First-principles data

AlNi2V(110) surface in P4/mmm, film thickness 9.3 Å by LDA → work function 4.75 eV
CoFe2Mn3, (010) film, around 8 Å in thickness, indices relative to the ordered structure's axes, outermost Mn exchanged for Pt by HSE06 (remark: doubtful) → work function 4.67 eV